1. gaseous CrS⁻, sextet, anion of: chromium monosulfide: ωB97X-D3(BJ) Hirshfeld charge q(Cr) -0.20 e, Hirshfeld charge q(S) -0.81 e, Hirshfeld atomic spin population of chromium 5.05, Hirshfeld atomic spin population of sulfur -0.05
2. gaseous Cr(CO)6, name: hexacarbonylchromium: ωB97X-D3(BJ) Hirshfeld charge q(Cr) 0.20 e, Hirshfeld charge on each CO ligand -0.03 e